{"formula": "ordered SnGe1.5Si0.5C", "sg": "Pm", "xc": "r2SCAN", "remark": "doubtful: the cell and its end members may not have kept one structure", "mixing enthalpy with respect to Pm Ge5SiC2 and Pm Sn5SiC2 [meV per atom]": 11.16}